DFT results

PbCdSn2TeSe3 (space group Fmmm)
functional: PBEsol
E_f: -0.41 eV per atom